DFT results

Formula; System; Method; Remark; gas insertion energy E_ins (w.r.t. the free gas, negative for binding) [eV]
MgSiO₃ in the amorphous state; one Ne atom, most stable site in a single supercell, center 2.33 Å from the nearest unperturbed host atom, shortest guest–host distance d(Ne–O) = 2.54 Å; PBE0-D3(BJ) on r2SCAN+rVV10 geometries; "not checked against measurements; a learned potential made the glass"; 0.22